DFT results

Calculations on the Sn2Te3(0001) surface [R-3m] with the study of adsorption in HSE06 (starting from r2SCAN's structures) yield an adsorption energy of H by HSE06 of 0.67 eV.
Calculations on the (010) surface of Ag2SbSe3 [Pnma] with the study of adsorption in HSE06 (starting from r2SCAN+rVV10's structures) yield an adsorption energy of H by HSE06 of -0.34 eV.
Calculations on the Y3Au4Ga7(51-2) surface [C2/m] with the study of adsorption in HSE06 (starting from r2SCAN's structures) yield an adsorption energy of H by HSE06 of -0.258 eV, an adsorption energy of CO by HSE06 of -0.71 eV and an adsorption energy of H less that of CO by HSE06 of 0.45 eV.
Calculations on the ordered Mg0.5Zn0.5O(120) surface [Pna2_1] with the study of adsorption in HSE06 (starting from r2SCAN's structures) (remark: at this coverage) yield an adsorption energy of H by HSE06 of 0.512 eV.
With the study of adsorption in HSE06 (starting from r2SCAN's structures), we obtain for the Zr2NiGa3(20-1) surface [Cm] an adsorption energy of H by HSE06 of -0.54 eV, an adsorption energy of N by HSE06 of -1.62 eV and an adsorption energy of H less that of N by HSE06 of 1.09 eV.
Calculations on the layered LiNbO2(0001) surface with the study of adsorption in HSE06 (starting from r2SCAN's structures) (remark: at this coverage) yield an adsorption energy of H by HSE06 of 1.28 eV.
Calculations on the La2SiO5(10-1) surface [P2_1/c] with the study of adsorption in HSE06 (starting from r2SCAN's structures) yield an adsorption energy of H by HSE06 of 1.37 eV.
Calculations on the Ca5Ni9As7(10-10) surface [P-6] with the study of adsorption in HSE06 (starting from r2SCAN's structures) yield an adsorption energy of H by HSE06 of -0.56 eV.